Computed values

Q: What does r2SCAN give for monoclinic Ca2 Ir3 Si5 [C2/c, monoclinic]?
A: The elastic constant (C11) is 283 GPa, the elastic constant (C12) is 107 GPa, the elastic constant (C13) is 95.2 GPa, the elastic constant (C22) is 257 GPa, the elastic constant (C23) is 110 GPa and the elastic constant (C33) is 219 GPa.

Q: What does r2SCAN+U give for trigonal O8 Pu1 Rb3 V2 [P-3m1, trigonal]?
A: The net magnetic moment is 0.4 μB/atom.

Task: estimate the r2SCAN + spin-orbit coupling result for LiMnPO4 [Pnma].
Answer: magnetic anisotropy constant 0.055 MJ/m³ and magnetic anisotropy energy 0.026 meV per magnetic atom

Task: estimate the r2SCAN+U result for trigonal Cd1 F9 K3 Ni2 [P-3m1, trigonal].
Answer: electron density of states mass 0.60 m_e, effective density of conduction states at 300 K 1.2e+19 per cm³, distance to the next conduction band of its spin 0.48 eV and distance to the next valence band of its spin 0.00 eV